Calculated properties

With GGA-PBE, we obtain for Hf₄ZrC₂N₃ [Imm2, No. 44] (+0.5% biaxial strain parallel to (001)) an electronic DOS in a window of about ±0.2 eV centered on the Fermi energy of 0.269 states/eV per atom, an E_strained − E_unstrained of 0.939 meV per atom and a half-trace of the in-plane stress tensor (compression negative) of 2.723 GPa.

Calculations on In₄GaP₅ [Imm2, No. 44] (uniaxial strain ∥ [001]: +3%, transverse dimensions constant) with PET-OMat-S (machine-learned potential) yield an E_strained − E_unstrained of 6.306 meV per atom and a uniaxial stress (tension positive) of 2.651 GPa.

With GGA-PBEsol, we obtain for TiNbAlC [P-6m2, No. 187] (+0.5% biaxial strain parallel to (0001)) a strain component in the direction normal to (0001) of -0.337 %.

With DFT-LDA, we obtain for MgCr4S8 [R3m] (+4.5% uniaxial strain along [11-20], other dimensions held) an electronic DOS in a window of about ±0.4 eV centered on the Fermi energy of 0.422 states/eV per atom, an electron spin polarization in an energy window around E_F of 87.96 % and a maximum local spin moment of 3.131 Bohr magnetons.